DFT results

orthorhombic Ta₃N₅ (Imm2, #44), +3% (001) biaxial strain by GLLB-SC (remark: doubtful) => effective mass of electrons 1.75 m₀
Zn2SnGeN4 (Pc) by HSE03 => calculated smallest valence-to-conduction band gap at the same k-point 1.681 eV
GeSi7C8 (P3m1), +1.5% shear strain between [1-100] and [0001] by HSE06@PBE => calculated band-gap energy 2.87 eV
Li2Mn2CoO8 (C2/m), -2% biaxial strain in the (001) plane by GGA-PBEsol (remark: doubtful) => net spin moment 0.23 μ_B/atom